We ran DFT-r2SCAN on CaIrPN in #129 and found that its Drude plasma frequency is 3.17 eV, its Fermi velocity v_F (rms) is 6.14 ×10⁵ m/s, its interconnect figure of merit ρλ is 30.6 ×10⁻¹⁶ Ω m², its plasma frequency along the direction where it is lowest is 2.31 eV, its Drude plasma energy (maximum over directions) is 3.53 eV and its ρλ product along the best axis is 24.5 ×10⁻¹⁶ Ω m².